HSE06 hybrid DFT run on Cu2ZnGeS4 in Ama2 finished: lattice constant a = 7.577 angstrom, unit-cell edge length b = 7.561 angstrom, unit-cell edge length c = 10.54 angstrom, ρ = 4.325 g/cc, avg. NN distance r_NN = 2.260 angstrom, shortest Ge–neighbor distance in the first coordination shell = 2.193 angstrom [measured: Cu2ZnGeS4 (orthorhombic, Pmn21): density = 4.37 g/cm³ (experimental density)]
DFT (PBEsol) run on V5NiSi2 in P-4m2 finished: mean atomic volume = 12 A^3/atom
BEEF-vdW run on Cu3AlGa2Te6 in Cm, Cm ordered phase, 40% dissimilar pairs (remark: doubtful: it includes the strain energy of another functional's geometry) finished: relative energy vs. P31m ordering = -12.00 meV/atom
r2SCAN meta-GGA run on SrSc2S3O in Cmc21 finished: mean atomic volume = 20 A^3/atom
RPA@PBEsol run on Ti3Ga in I4/mmm (remark: doubtful: it includes the strain energy of another functional's geometry) finished: formation energy = -0.3 eV per atom
DFT (PBEsol) run on Zr2ScRh3 in Immm finished: formation energy = -0.8 eV per atom
HISS run on KU2S6 in Immm finished: largest atomic spin magnetic moment = 1.851 Bohr magnetons
TM run on BaPbUCoO6 in I-4m2 finished: net magnetization = 0.1 Bohr magnetons per atom
PET-OMat-S (machine-learned potential) run on CuAl in P-6m2 finished: formation energy = 0.0 eV per atom [measured: CuAl (C2/m): formation enthalpy = -9.5 kcal/mol (298 K)]
PET-OMAD-S (machine-learned potential) run on TiCuAg in P6/mmm finished: c44 = 20.22 GPa, Poisson's ratio (Hill) = 0.361, polycrystalline longitudinal sound velocity = 4.739 km s⁻¹, shear sound speed (polycrystalline) = 2.207 km s⁻¹, elastic-constant Debye temperature T_D = 301.8 K
r2SCAN meta-GGA run on InGeTe3 in R-3 (remark: doubtful) finished: reciprocal of the direction-averaged inverse hole effective mass = 0.350 m_e
r2SCAN meta-GGA run on BeZn4Se2Te3 in R3m finished: calculated lowest direct band-gap energy E_dir = 1.266 eV
SCAN run on InSnTe2 in P4/mmm (remark: doubtful: it includes the strain energy of another functional's geometry) finished: formation energy = -0.3 eV per atom
DFT (PBEsol) run on SnCo2SeS2 in C2/m (remark: without LO-TO splitting) finished: top zone-centre optical mode = 357 cm^-1
DFT-LDA run on Ba6MgPbO2 in Fm-3m finished: N(E) within ~0.2 eV of E_F = 0.996 states/eV per atom
DFT (PBEsol) run on CoNi4 in I4/mmm, same cell size and shape as RhNi4 finished: N(E) within ~0.2 eV of E_F = 1.494 states/eV per atom, spin polarization P close to the Fermi level = -78.70 %, largest atomic spin magnetic moment = 1.745 Bohr magnetons, local orbital moment on the most magnetic species = 0.087 Bohr magnetons